{"formula": "non-crystalline HfO2 carrying 6.7 OH per nm² of surface", "case": "intact adsorbed AlEt3, coverage 0.84 per nm²", "xc": "r2SCAN on r2SCAN+rVV10 geometries", "remark": "one small patch, and a learned potential made the glass", "adsorption-induced vacuum level shift ΔE_vac (relative to the surface without adsorbate) [eV]": 0.67}